Computed values

Mg3Rh2NiIn3 in P-62m, In(Mg) (q = 0) center, 27-atom cell, from the pure elements by HSE06 (remark: doubtful: it includes the strain energy of another functional's geometry) -> ΔEf 0.24 eV